Crystal	Case	Theory	Remark	Result
anatase TiO2 (I41/amd) with F/(F+O) = 0.781% (4.6×10²⁰ cm⁻³)	without spin-orbit coupling, periodic arrangement of neutral dopant atoms, undoped bulk r2SCAN cell dimensions	r2SCAN	not checked against measurements	Fermi level above the conduction band edge (undoped host with as many electrons in rigid bands) 0.213 eV; density of states at the Fermi level (undoped host with as many electrons in rigid bands) 3.6e+21 per eV per cm³
GaSb (F-43m) at a substitutional Se doping level of 5.5×10²⁰ cm⁻³ (Sb-site dopant fraction x = 3.12%)	periodic dopant array, charge state q = 0, cell fixed to the undoped r2SCAN+rVV10 lattice, no SOC	r2SCAN	not checked against measurements	Fermi level above the conduction band edge (undoped host with as many electrons in rigid bands) 0.544 eV; density of states at the Fermi level (undoped host with as many electrons in rigid bands) 3e+21 per eV per cm³
P-4m2 GaAlAs2 with 6.8×10²⁰ Se atoms/cm³ occupying 3.12% of the As positions	atomically ordered alloy, neutral dopants on a regular lattice, r2SCAN cell of the dopant-free crystal, SOC off	LAK on r²SCAN geometries	not checked against measurements	Fermi level above the conduction band edge (undoped host with as many electrons in rigid bands) 0.391 eV; density of states at the Fermi level (undoped host with as many electrons in rigid bands) 5.3e+21 per eV per cm³
F-doped anatase TiO2 (I41/amd) with 3.12% of the O sites substituted (1.8×10²¹ cm⁻³)	without spin-orbit coupling, periodic arrangement of neutral dopant atoms, undoped bulk r2SCAN cell dimensions	LAK on r²SCAN geometries	not checked against measurements	Fermi level above the conduction band edge 0.426 eV